DFT results

Task: estimate the vdW-DF2 result for monoclinic ordered Hg0.25Zn0.75S0.75Te0.125Se0.125 (Pm) (remark: doubtful: it includes the strain energy of another functional's geometry).
Answer: energy of mixing from HgZn3S3Te and HgZn3S3Se in the R3m structure -0.140 meV/atom